Simulation summary

We ran r²SCAN+D3(BJ) on Au2SiO3 (P21/m, #11) and found that its effective mass of electrons is 1.20 m₀.
When BaMgLa2O5 (Immm, #71) is calculated with TASK, the effective mass of electrons is 0.89 m₀.
We ran r2SCAN on ordered Na0.5Li0.5CaI3 (R3, #146) and found that its effective mass of electrons is 0.87 m₀.
When NS3F (Pc, #7) is calculated with GLLB-SC (remark: doubtful), the effective mass of electrons is 1.62 m₀.
We ran r2SCAN on HfSnO4 (P-4m2) (at 12 GPa) and found that its effective mass of electrons is 0.33 m₀.
When Ca3SiN3 (R-3, #148) is calculated with PBEsol (remark: doubtful: two programs disagree under PBEsol), the effective mass of electrons is 1.68 m₀.
When LaTaO4 (I41/amd, #141) is calculated with EV93, the effective mass of electrons is 1.59 m₀.
When Rb2CaSe2O8 (R-3m, #166) (-2.25% biaxial strain in the (0001) plane, other dimensions held) is calculated with GLLB-SC, the effective mass of electrons is 0.61 m₀.
We ran r2SCAN on BeIn2SiN4 (I-42m, #121) and found that its effective mass of electrons is 0.22 m₀.
We ran SCAN on K3SeF (Pm-3m, #221) (on the lattice of K3TeF) and found that its effective mass of electrons is 0.32 m₀.
When MgSc2S4 (R-3m, #166) is calculated with r²SCAN+D3(BJ), the effective mass of electrons is 1.50 m₀.
When ordered ZnSe0.5S0.5 (P-4m2, #115) is calculated with HSE06, the effective mass of electrons is 0.16 m₀.
We ran PBEsol on Sr2NaO2I (R-3m, #166) and found that its effective mass of electrons is 0.47 m₀.
When Pb2H2Cl4 (P21/c, #14) is calculated with OFR2, the effective mass of electrons is 0.94 m₀.
When C10H10Fe (P21/c) (at 4 GPa) is calculated with HSE06+D3, the effective mass of electrons is 2.61 m₀.
We ran HSE06+D3 on CAuClSe (Cmcm, #63) (-1.5% biaxial strain in the (010) plane, other dimensions held) and found that its effective mass of electrons is 0.79 m₀.